Simulation summary

rev-vdW-DF2//r2SCAN+rVV10 run on clean (0001) surface of ruthenium, MoCl5 adsorbed on a full inhibitor layer of ethanol (bound by EtOH → C2H5O* + ½ H2; 5.7 per nm²), less one molecule per cell,, 1.57 nm² surface unit cell (remark: not checked against measurements; the inhibitors move aside, over an unknown barrier) finished: molecular adsorption energy (negative if bound) = -4.15 eV